1. KLiZnS2(1 0 0) surface (space group I-4m2, No. 119), 3.9 Å thin film: MS2 (remark: doubtful: it includes the strain energy of another functional's geometry) surface formation energy 0.40 J m⁻²
2. face-centered cubic metallic lithium(1 1 0) surface, 9.2 Å thin film: DFT (LDA) surface formation energy 0.59 J m⁻²
3. ordered Mg0.5Zn0.5O(11-20) surface (space group P3m1, No. 156), 8.2 Å thin film: PET-MAD-S 1.6 (machine-learned potential) surface formation energy 1.35 J m⁻²
4. ordered In0.4Al0.6As0.8Sb0.2(11-20) surface (space group R3m, No. 160), 4.2 Å thin film: PET-MAD-S 1.6 (machine-learned potential) surface formation energy 0.53 J m⁻²
5. ordered TaAs0.5P0.5(0 1 0) surface (space group Imm2, No. 44), 8.6 Å thin film: PET-OMat-S (machine-learned potential) surface formation energy 2.49 J m⁻²
6. ordered Ga0.2Al0.8As(1 0 0) surface (space group Imm2, No. 44), 8.0 Å thin film: DFT-PBE (remark: doubtful: it includes the strain energy of another functional's geometry) surface formation energy 0.73 J m⁻²
7. BaAl4 (space group I4/mmm), (100) surface, 9.1 Å film: DFT (r2SCAN) (remark: doubtful: it includes the strain energy of another functional's geometry) surface formation energy 0.84 J m⁻²
8. Fe3Ni2 (space group C2/m), (110) surface, 7.5 Å film: DFT-PBEsol surface formation energy 2.78 J m⁻²
9. lithium chloride(10-10) surface (space group P6_3mc, No. 186), 13.6 Å thin film: DFT-PBEsol (remark: doubtful: it includes the strain energy of another functional's geometry) surface formation energy 0.22 J m⁻²
10. B3AlN4(11-20) surface (space group P3m1, No. 156), 4.0 Å thin film: DFT-PBEsol surface formation energy 1.71 J m⁻²
11. ZrCuSiAs(1 0 0) surface (space group P4/nmm, No. 129), 7.3 Å thin film: PET-MAD-S 1.6 (machine-learned potential) surface formation energy 1.73 J m⁻²
12. TiHfCN(11-20) surface (space group R3m, No. 160), 6.3 Å thin film: DFT-PBEsol surface formation energy 3.35 J m⁻²